V_In with 2 added H near the a-HfO₂/a-In₂O₃ interface, 3.0 Å into the a-In₂O₃ from interface 1 by HSE (remark: one site in one model; shallow levels aren't counted; includes a wider rearrangement of the stack) -> equilibrium trap charge state with EF at Ev of a-In₂O₃ 5 e, q at EF = E_CBM of amorphous In₂O₃ -1 e